According to HSE06, O vacancy with 2 added H atoms near the amorphous Al<sub>2</sub>O<sub>3</sub>/amorphous SiO<sub>2</sub> interface (1.2 Å into the amorphous Al2O3 from interface 1) (remark: one site in one model; the defect moves or rebonds away from this site; a nearby site is lower; a lower state of another sort isn't counted; not checked against measurements) has a H binding energy, positive when bound, referenced to 2 separate H_i 2.1 Å into a-Al<sub>2</sub>O<sub>3</sub>, E<sub>F</sub> at the CBM of a-Al<sub>2</sub>O<sub>3</sub> of -1.59 eV.